Crystal; Symmetry; Case; Functional; Result; measured
Ba4GeP; Fddd, No. 70; Ga_{Ge}, 1 of 4 replaced; r2SCAN meta-GGA; density of states within about 0.4 eV of the Fermi level 0.595 states/eV per atom; -
Fe3Al; Fm-3m, No. 225; -; r²SCAN+rVV10; "density of states within about 0.4 eV of the Fermi level 0.758 states/eV per atom; spin polarisation near the Fermi level -54.77 %; largest spin moment on one atom 2.627 μB"; ordered moment = 1.46 μB (for Fe, Fe II site, average)
AgCu7; Cmmm, No. 65; Au_{Ag}, 1 of 4 replaced; r2SCAN meta-GGA; density of states within about 0.4 eV of the Fermi level 0.280 states/eV per atom; -
Ta8VMo3; I4mm; -; HISS; calculated band gap 0.00 eV; -